| Formula | Case | Functional | Remark | Result |
|---|---|---|---|---|
| the aqueous equilibrium [Ti(OH)4(H2O)2] + H3P2O7⁻ + H⁺ ⇌ [TiO(H2P2O7)(H2O)3] + 2 H2O | ligand, in any protonation state: pyrophosphate | PBE0-D3(BJ)/SMD//B3LYP-D4 with 12 explicit outer waters | not checked against measurements, and ωB97M-V/SMD's mean absolute error on binding constants is 1.8 log units; a species often fell apart among outer waters | log10 of the equilibrium constant at 25 °C 11.6 |
| Ti2InC MAX phase | monocrystalline with (10-10) top facet, current flow in the plane of that facet and normal to [-12-10], zero surface specularity | r2SCAN + a Boltzmann size-effect model | not checked against measurements; its bulk resistivity comes from a calculation that missed its lab check | square-wire resistivity at 295 K (5 nm wide) 132 μΩ cm; square-wire resistivity at 295 K (10 nm wide) 94.8 μΩ cm; square-wire resistivity at 295 K (20 nm wide) 71.7 μΩ cm |
| aqueous cleavage of the Hf-O bond of Hf(OH)3-OTi(OH)3 (a cluster model of doped or mixed HfO2) by H3PO4 | pathway with the entering group first bound to the metal, at 1 M etchant with 3 more explicit waters | ωB97M-V/SMD//B3LYP-D4 | this method missed its lab check; includes the metal's uptake of water; the metal may hold too few waters; forms with a further bridge, which can be much lower, were left out | electronic energy of the product complex relative to the separated reactants -149.9 kJ/mol |
| gas-phase dissociation SiH2Ph⁺ → SiH2⁺ + Ph | - | ωB97M-V//ωB97X-D3(BJ) | not checked against measurements | dissociation energy at 0 K 5.52 eV |